{"formula": "trigonal In3TiSn2N2", "sg": "P3m1", "xc": "r2SCAN+SOC", "formation energy [eV/atom]": -0.14}